DFT results

We ran B3LYP on BaFeF4 (Cmc21) and found that its formation energy is -3.44 eV per atom.
As measured, NiCO3 (R-3c) has a formation enthalpy of -696.2 kJ/mol (hexagonal, 298 K). When NiCO3 (R-3c) is calculated with HSE06, the formation energy is -1.52 eV per atom.
When SrB4O7 (Pmn21) is measured, the formation enthalpy is -3332.6 kJ/mol (orthorhombic, 298 K). When strontium tetraborate (No. 31) is calculated with GGA-PBEsol, the formation energy is -2.72 eV per atom.
Experimentally, NaFeO2 (Pna21) has a formation enthalpy of -698.3 kJ/mol (orthorhombic, 298 K). We ran GGA-PBEsol on β-sodium ferrite and found that its formation energy is -1.51 eV per atom.